DFT results

Compound & Symmetry & System & Functional & Remark & Binding energy (positive if they attract) [eV] \\
\hline
cubic Cu & #225 & Mn-Cl complex formed by replacing two Cu atoms with one Mn and one Cl, 108-site supercell, pair separation 3.74 Å, lattice-site separation 3.57 Å, 4 common host neighbors & PBEsol on rescaled r2SCAN geometries & the same calculation in r2SCAN missed its lab check on indium's pairs in Cu and Ag & -0.043 \\